Computed values

We ran r2SCAN on C on Si's site next to Mg on Si's site in β-Si3N4 (P63/m) (charge 0) and found that its Bader charge of N (one atom 0.8 Å from the defect's centre) is -1.81 e, its Bader charge of N (one atom 2.0 Å from the defect's centre) is -1.86 e, its Bader charge of N (one atom 2.4 Å from the defect's centre) is -2.28 e, its Bader charge of Si (one atom 2.5 Å from the defect's centre) is 3.08 e, its Bader charge of N (one atom 2.5 Å from the defect's centre) is -1.51 e and its Bader charge of Si (one atom 2.6 Å from the defect's centre) is 3.07 e.
We ran r2SCAN+rVV10 on the etch step *WO + *O → WO2(g) (the W is an adatom, and takes O from the terrace) on W(110) with 8.0×10¹⁴ O/cm² on its terrace (1.13 nm² supercell) (remark: not checked against measurements) and found that its reaction energy (to the separated products) is 5.69 eV, its reaction energy (to the adsorbed products, before desorption) is 0.10 eV, its desorption energy of the gaseous product is 5.60 eV, its reaction energy (to the adsorbed product in its lowest form found) is -0.10 eV and its desorption energy of the gaseous product (from its lowest adsorbed form found) is 5.79 eV.
When AcOH adsorbed on the bare RuO2(110) surface (adsorbed without dissociation, 0.85/nm²) is calculated with r2SCAN+rVV10 (remark: the slab's magnetism is unchecked; the slab's magnetism is probably much exaggerated; at best metastable, as a reacted form is lower in r2SCAN+rVV10), the deformation energy of the surface is 0.14 eV, the deformation energy of the adsorbate is 0.49 eV, the interaction energy of the deformed adsorbate and surface is -2.46 eV and the nonlocal dispersion term of the adsorption energy is -0.29 eV.
When RuCl2(CO)3(a) + BH2(a) → RuCl(CO)3(a) + BH2Cl(a) on a Ru(0001) surface is calculated with harmonic transition-state theory on r2SCAN+rVV10//rev-vdW-DF2 (remark: the same calculation in rev-vdW-DF2 missed its lab check on barriers; only an estimate, as no saddle converged), the log10 of the forward rate constant in s⁻¹ (200 °C, per site at unit coverages) is 7.1, the log10 of the forward rate constant in s⁻¹ (300 °C, per site at unit coverages) is 8.0, the log10 of the forward rate constant in s⁻¹ (400 °C, per site at unit coverages) is 8.6 and the log10 of the backward rate constant in s⁻¹ (300 °C, per site at unit coverages) is 5.3.
We ran HSE06 ΔSCF on r2SCAN+rVV10 geometries on a surface O atom (bonded to 3 Al; 0.7 Å below the surface's top heavy atom) of bare amorphous Al2O3 (remark: one small patch, and a learned potential made the glass) and found that its core-level O 1s binding energy (from the vacuum level, calibrated to one measured line) is 536.41 eV and its core-level O 1s binding-energy shift (relative to the substrate's own line) is -0.41 eV.
When the coincidence interface of Mo(110) with N-terminated WC-type TaN(0001) (domain-matched at 15:14 surface unit cells, 0.4° twist, TaN carrying strains of 1.4% and -0.7%) is calculated with r2SCAN (remark: not checked against measurements; an idealized interface), the work of cleaving inside the Mo, leaving its interfacial layer attached is 5.94 J/m².
When an O atom (bonded to 4 In; 3.66 Å from the defect) at interstitial H (charge -1; as a hydroxyl; nearest metals In at 2.9 Å, In at 2.9 Å, In at 2.9 Å, In at 3.0 Å and In at 3.0 Å) in a-In2O3 is calculated with r2SCAN (remark: not checked against measurements; a learned potential made the glass; it may ionize in a larger cell; metals trap two of the electrons, and in HSE06 such forms are almost never as stable as charge +1; includes a lasting rearrangement of the glass; without the cell's charged background, about 0.2 eV higher per unit of positive charge; with the core hole its sign may differ), the initial-state O 1s binding-energy shift (relative to its element's mean in the defect-free film) is 0.23 eV and the initial-state O 1s binding-energy shift (relative to the same atom without the defect) is 0.18 eV.
We ran r2SCAN on a Ga atom (bonded to 4 O; 3.72 Å from the defect) at interstitial H (charge -1; as H on metal; nearest metals Zn at 1.8 Å, In at 1.9 Å, Ga at 2.6 Å, Zn at 2.7 Å and Ga at 3.4 Å) in a-InGaZnO4 at a low density of 5.53 g/cm³ (remark: not checked against measurements; a learned potential made the glass; usually not the lowest form at this charge; without the cell's charged background, about 0.2 eV higher per unit of positive charge; with the core hole its sign may differ) and found that its initial-state Ga 1s binding-energy shift (relative to its element's mean in the defect-free film) is 0.15 eV and its initial-state Ga 1s binding-energy shift (relative to the same atom without the defect) is -0.13 eV.